Computed values

formula  symmetry  case  functional  result  measured
orthorhombic SrSc2S4  Pnma  (100) surface  r2SCAN  IP 5.02 eV  -
orthorhombic LuFeC2  Amm2  -  r2SCAN  density 9.16 g/cm3; energy relative to the most stable decomposition products 48 meV/atom; cohesive energy per atom 6.32 eV/atom; DOS at EF 0.41 per eV per atom  -
Sb3Te  Cmcm  -  r2SCAN+rVV10  density 6.68 g/cm3; energy relative to the most stable decomposition products 93 meV/atom; cohesive energy per atom 2.68 eV/atom; DOS at EF 0.48 per eV per atom  -
Sr24CrHf5O36  P-3  -  r2SCAN0  V/N 15.3 Å³ per atom  -
wurtzstannite Cu2HgGeS4  -  -  HSE06  calculated minimum direct energy gap 1.23 eV  band gap 1.6 eV (high-temperature orthorhombic)
tetragonal Ta5Mo  P4/mmm  (001) surface  r2SCAN+rVV10  surface energy per unit area 3.07 J/m2  -
Sc3Ti5N8  R-3m  -  r2SCAN  enthalpy of formation -2.03 eV/atom  -
hexagonal EuGdPd2P2  P63/mmc  -  r2SCAN  incompressibility 102 GPa  -